DFT results

## B12GdLa (#123)
PBE+U results
volume per atom: 10 A^3/atom